Computed values

| Formula | Symmetry | Theory | Average volume per atom [Å3/atom] |
|---|---|---|---|
| MgHgPBr | R3m | PBEsol | 28.2 |